Computed values

Ta4W3 [I4/mmm] by r2SCAN meta-GGA -> average volume per atom 17.0 Å3/atom
Ag24Sb7PS32 [Cm] by r2SCANh -> formation enthalpy -0.22 eV/atom
Ga7Te10 [R32], Ni on Ga's site by r2SCAN+rVV10, against HSE06's band edges -> donor ionization energy ΔE_D from the conduction band edge 1.31 eV, acceptor ionisation energy (E_A − E_V) 0.97 eV, deepest defect transition level, from the nearer of the VBM and CBM 0.62 eV, photon energy ħω_max at the maximum of the defect emission band 0.57 eV, classical barrier for nonradiative carrier capture 0.21 eV
Tb3Pt4Ga4 [Immm] by r2SCAN meta-GGA (remark: 4f levels left out) -> theoretical energy gap 0.00 eV